[PET-MAD-S 1.6 (machine-learned potential)] YGaN2 (R-3m, #166): Voigt–Reuss–Hill shear modulus = 59.79 GPa, VRH Young's modulus = 161.9 GPa, C11 = 328.2 GPa, C12 = 139.7 GPa, C13 = 94.91 GPa, C33 = 351.5 GPa
[PET-OMAD-S (machine-learned potential)] HfTi2MoSi8 (Pm): Voigt–Reuss–Hill shear modulus = 84.86 GPa, VRH Young's modulus = 212.2 GPa, Poisson's ratio ν_H in the Hill approximation = 0.250, aggregate compressional wave velocity V_P = 6.664 km/s, aggregate shear-wave velocity V_S = 3.845 km/s, Debye temperature from elastic constants = 523.1 K